First-principles data

Within r²SCAN, Rh$_{2}$HfLa (P4/mmm) is found to have a near-Fermi-level density of states (DOS, window half-width ≈ 0.2 eV) of 0.755 states/eV per atom and an average electron speed at the Fermi level of 3.431 10⁵ m/s.

Ni$_{2}$Pt$_{2}$CoSi$_{4}$ (P3m1) was studied in BEEF-vdW, where its near-Fermi-level density of states (DOS, window half-width ≈ 0.2 eV) equals 0.465 states/eV per atom.

AlPd$_{2}$ (I4/mmm) was studied in r2SCAN-L, where its near-Fermi-level density of states (DOS, window half-width ≈ 0.2 eV) equals 0.361 states/eV per atom and its average electron speed at the Fermi level equals 7.148 10⁵ m/s.

Within HSE, In$_{3}$Se$_{4}$ (C2/m) is found to have a near-Fermi-level density of states (DOS, window half-width ≈ 0.2 eV) of 0.142 states/eV per atom.

the Cu$_{2}$PdTi$_{2}$ (1 1 0) surface (P4/nmm) (film thickness 6.7 Å) was studied in HSE, where its near-Fermi-level density of states (DOS, window half-width ≈ 0.2 eV) equals 0.481 states/eV per atom.

Within r²SCAN, the (10-10) surface of La3Pd2CuIn3 (P-62m) (13.2 Å film) is found to have a near-Fermi-level density of states (DOS, window half-width ≈ 0.2 eV) of 0.713 states/eV per atom.

the NiPd$_{2}$Ge$_{4}$ (10$\bar{1}$1) surface (R$\bar{3}$m) (film thickness 9.9 Å) was studied in HSE, where its near-Fermi-level density of states (DOS, window half-width ≈ 0.2 eV) equals 0.328 states/eV per atom.

the Ga$_{2}$Zn$_{2}$Pt$_{2}$Sc (0001) surface (R$\bar{3}$m) (film thickness 20.7 Å) was studied in LDA (VWN), where its near-Fermi-level density of states (DOS, window half-width ≈ 0.2 eV) equals 0.461 states/eV per atom.

Within SOGGA, Al$_{2}$Ag$_{2}$La (I4/mmm) is found to have a near-Fermi-level density of states (DOS, window half-width ≈ 0.2 eV) of 0.626 states/eV per atom.

A (100)-oriented film of NiPt$_{2}$W (approximately 10 Å in thickness, {110}-oriented in the parent tetragonal frame, cobalt in place of the outermost nickel) was studied in r²SCAN, where its near-Fermi-level density of states (DOS, window half-width ≈ 0.2 eV) equals 0.686 states/eV per atom, its DOS spin polarization near E$_{F}$ equals -5.02 % and its highest spin moment of any atom equals 2.064 Bohr magnetons.

the Ga$_{2}$ZnPd$_{2}$Y (10$\bar{1}$0) surface (P$\bar{3}$m1) (film thickness 11.0 Å) was studied in HISS, where its near-Fermi-level density of states (DOS, window half-width ≈ 0.2 eV) equals 0.412 states/eV per atom.

Within PBEsol+SOC, the Co$_{2}$Fe (0 0 1) surface (C2/m) (film thickness 4.0 Å) is found to have a near-Fermi-level density of states (DOS, window half-width ≈ 0.2 eV) of 1.103 states/eV per atom, a highest spin moment of any atom of 2.769 Bohr magnetons and a magnitude of the largest atomic orbital magnetic moment of 0.096 Bohr magnetons.